Computed values

H-terminated Ge(111) (one H per top Ge atom) with 6.4 H per nm² additionally adsorbed, reaction H(g) → H(surface), 1.25 nm² cell; r²SCAN+rVV10 (remark: this method missed its lab check on metals; a rebuilt layer, which a real surface needn't reach); mean reaction energy (from zero up to this coverage): -2.12 eV
GaN(10-10) + 8.1 F/nm² (adsorbed on the bare surface), reaction F(g) → F(surface), 0.99 nm² cell; HSE06//r²SCAN+rVV10 (remark: not checked against measurements; a rebuilt layer, which a real surface needn't reach); mean reaction energy (from zero up to this coverage): -4.21 eV
initially bare ZrN(100), after replacing 1.2 N per nm² by 3 F each, reaction N(surface) + 3 HF(g) → 3 F(surface) + NH3(g), 0.84 nm² cell; r²SCAN+rVV10 (remark: not checked against measurements); mean reaction energy (from zero up to this coverage): -4.66 eV
Cl-adsorbed β-Si3N4(0001) (rearranged, initially bare, 9.3 atoms/nm²), reaction HCl(g) → Cl(surface) + 1/2 H2(g), 1.50 nm² cell; rev-vdW-DF2//r²SCAN+rVV10 (remark: not checked against measurements; a rebuilt layer, which a real surface needn't reach; its edge-sharing tetrahedra may be unusually reactive); mean reaction energy (from zero up to this coverage): -0.73 eV